Within HSE, the Br_O defect in rhombohedral barium metatitanate is found to have a dNN(Br–Ti) at q = +1 of 2.41 angstrom, a Br dopant offset from the lattice site at q = +1 of 0.08 angstrom, a dNN(Br–Ti) at q = 0 of 2.40 angstrom and a Br dopant offset from the lattice site at q = 0 of 0.06 angstrom.